First-principles data

HISS predicts that the (11-20) surface plane of AlAs2B (R3m, no. 160) (7.3 Å thick film) has an E_vac − E_VBM of 5.89 eV.

r2SCAN meta-GGA gives a neutral native nickel interstitial in Ni2AuSn4 intermetallic (R-3m, no. 166) (periodic cell with 28 atoms) a largest host-atom relaxation distance of 0.122 angstrom.